formula	space group	functional	formation energy from the elements [eV/atom]
ZnPbO3	R32	DFT-r2SCAN	-1.19
Sc2Hf3N4	P-3m1	r2SCAN+rVV10	-1.97